Simulation summary

Q: What does HSE06-D3(BJ)//r²SCAN+rVV10 give for the reaction Si-H* + SiMe3(OEt) → Si-SiMe3* + EtOH (ligand exchange on a hydrogen-ended surface) on Si(100)-2×1 with both atoms of every dimer capped by a single H (1.18 nm² cell) (remark: not checked against measurements)?
A: The adsorption energy before reaction (negative if bound) is -0.51 eV, the reaction energy (from the separated reactants to the separated products) is 0.39 eV, the reaction energy (from the separated reactants to the adsorbed products, before desorption) is 0.06 eV and the desorption energy of the gaseous product is 0.33 eV.

Task: estimate the HSE06-D3(BJ)//r²SCAN+rVV10 with a ωB97M-V cluster correction result for the etch step (*O)2SiF2 + CHF3(g) → (*O)SiF3 + *OCHF2 (CHF3 breaking the Si-O back bond) on amorphous SiO2 with a surface F coverage of 4.1 nm⁻² (at the Si that starts bonded to F at 1.56, F at 1.58, O at 1.60 and O at 1.61 Å, whose 1.61 Å bond breaks, 1.45 nm² cell) (remark: not checked against measurements; one patch of a glass that a learned potential made; one site of one small amorphous model; the surface is metastable, as it has a lower form).
Answer: adsorption energy before reaction (negative if bound) -0.28 eV and reaction energy (from the separated reactants to the product) -0.11 eV